DFT results

Na6CdCl8 (Fm-3m, #225) by SevenNet-0+D3(BJ) (machine-learned potential) → volume 23.0 A^3/atom
(100)-oriented VWN2 surface (Imm2, #44), film 7.1 angstroms in thickness by DFT-r2SCAN (remark: doubtful: it includes the strain energy of another functional's geometry) → surface formation energy 2.82 J m-2
CuAl2-type Zr2Rh, point defect Ni_{Rh}, 1 of 8 replaced by DFT-r2SCAN → DOS near EF (about ±0.4 eV) 1.189 states/eV per atom
Sn4GeSeTe4 (Cm), neutral Sn vacancy (site 3 of 4), 30-atom cell, from the pure elements by LAK (remark: doubtful: it includes the strain energy of another functional's geometry) → defect formation enthalpy ΔHf -0.46 eV
Ga8Se5S3 (Cm), sheet, 1 layer by revPBE+D3 (remark: doubtful: it includes the strain energy of another functional's geometry) → formation energy -0.62 eV atom⁻¹
MnZnSe2 (R3m), neutral Zn vacancy, 28-atom cell by DFT-PBE (remark: not the ground state) → total magnetic moment per cell 33 μ_B, largest atomic spin magnetic moment 4.540 μ_B
WMoS2Te2 (P3m1), As substituting for S (next to 3 W), 25% As by rVV10 (remark: doubtful) → total magnetic moment per cell 0.452 μ_B, largest atomic spin magnetic moment 0.163 μ_B
(11-20)-oriented ordered In0.2Ga0.8As surface (R3m, #160), film 4.1 angstroms in thickness by DFT-PBEsol → computed band gap Eg 1.51 eV; vs measured: In0.2Ga0.8As (alloy, F-43m): band gap 1.13 eV (film, 300 K, direct; epitaxial single crystal on (100) GaAs, n = 1e17-1e18 cm-3, electroreflectance)
spinel cadmium gallate (Fd-3m, #227), neutral point defect V_{O}, 28-atom supercell, elemental reference states by AM05 (remark: doubtful: it includes the strain energy of another functional's geometry) → defect formation enthalpy ΔHf 3.82 eV
ZnAl3C3 (R3m) by DFT-PBEsol → volume 11.7 A^3/atom
(100)-oriented rutile-type chromium dioxide surface, film 11.0 angstroms in thickness by PET-OMat-S (machine-learned potential) → surface formation energy 1.21 J m-2
Pb3SnSeTe3 (P4/mmm, #123), point defect Bi_{Pb} (next to 1 Se and 5 Te), 1 of 12 replaced by PW91 (remark: doubtful: it includes the strain energy of another functional's geometry) → energy of substitution 0.70 eV
tantalum disilicide (TaSi2) (Fddd, #70), (001)-oriented surface, film 6.5 angstroms in thickness by DFT-PBEsol → surface formation energy 2.52 J m-2
ordered Mg0.5Zn0.5SiN2 (Pc, #7) by B3LYP → computed band gap Eg 5.51 eV
VIrO4 (Cmmm), (100) surface, 12.6 Å film by RPBE → E_vac − EF 5.76 eV
SnGe10Si (Pm, #6), neutral point defect V_{Ge} (site 7 of 10), simulation box of 24 atoms by DFT (LDA) → mean radial displacement of the defect's first coordination shell (positive outward) -0.509 angstrom, maximum host-atom displacement 1.686 angstrom